crystal	symmetry	case	functional	ionization potential (IP) [eV]
C4H14MnN8O6	P-1, no. 2	(121) face, top layer H, then H, O, H and CHNO2, from the bulk band edges	HSE06	5.5
Li3TaO4	P2/c	(11-1) surface, ending in Li2O over LiO, 2 O, LiTa, 2 O, Ta and LiO, from the bulk band edges	HSE06	7.3
Fe2GeO5	P-1	(010) surface, ending in Fe2O4 over FeGe2O4, from the bulk band edges	HSE06	7.2
Ca3Mg2Cu2Sb4	P-3m1	(10-11) surface, ending in Cu over Sb, Ca, Mg and Sb, from the bulk band edges	HSE06	3.6
Cs2GeSe4	C2/m	(110) surface, ending in Cs over Se, from the bulk band edges	r²SCAN+rVV10	4.5
ordered Ge0.4375Si0.5625	P1, no. 1	(1-20) face, top layer Ge3Si5, then Ge4Si4, from the bulk band edges	r2SCAN	5.0
škáchaite (C2CaCoO6)	-	(01-12) face, top layer a half layer of O, then C, O, a half layer of O and CaCo, from the bulk band edges	HSE06	7.7
Ag2Se4Sn3	C2/m, no. 12	(110) face, top layer a half layer of Sn, then Se, from the bulk band edges	r²SCAN+rVV10	4.9
ordered Cd0.5Zn0.5Se	I-42d, no. 122	(102) face, top layer Se, then Cd2Zn2Se2, from the bulk band edges	HSE06	6.3
rhombohedral K2Sn2O3	R-3m	(01-12) surface, ending in half a plane of K2O over Sn2O2, from the bulk band edges	r2SCAN	2.5
BaCaCuF6	Imma	(010) surface, ending in half a plane of F over BaCaF2, from the bulk band edges	r2SCAN	6.2
indium titanate	Pnma, no. 62	(101) face, top layer TiO2, then InO, from the bulk band edges	r2SCAN	7.0
double perovskite calcium magnesium tungstate	-	(001) face, top layer a half layer of Ca2O2, then 2 O, from the bulk band edges	HSE06	5.7
Mg2N2Sr	P-3m1, no. 164	(10-10) face, top layer a half layer of Sr, then MgN, from the bulk band edges	r2SCAN	2.2
LaO9Ta3	Pnma, no. 62	(100) face, top layer Ta2O3, then O, from the bulk band edges	HSE06	6.7
Fe3O12P3Sr	Imma, no. 74	(110) face, top layer a half layer of Fe, then O, from the bulk band edges	r²SCAN+U	5.5
Bi6Cr2O15	Ccc2	(110) surface, ending in O over Cr, O, O, O, Bi, O and Bi, from the bulk band edges	HSE06	8.6
Tl2Au2P2Se6	C2/m	(110) surface, ending in Se over Tl, from the bulk band edges	HSE06	5.6
hafnium trisulphide	P21/m, no. 11	(10-1) face, top layer a half layer of S, then Hf, a half layer of S and S, from the bulk band edges	HSE06	6.2
dipotassium dodecafluorododecaborate	C2/c, no. 15	(110) face, top layer 2 F (out of 3 F), then a half layer of K, F (out of 3 F) and 2 B, from the bulk band edges	HSE06	7.1
Ge2O7SnZr	C2, no. 5	(100) face, top layer O, then a half layer of O, Ge, a half layer of O and ZrSnO, from the bulk band edges	HSE06	6.2
strontium gallium sulfide	Fddd, no. 70	(010) face, top layer S, then 2 Sr, from the bulk band edges	r2SCAN	5.3
Cu2GeMgSe4	I-42m, no. 121	(101) face, top layer Se, then Ge, from the bulk band edges	r2SCAN	5.4
BaMn2O3	Immm, no. 71	(001) face, top layer Mn, then O, from the bulk band edges	r²SCAN+U	3.8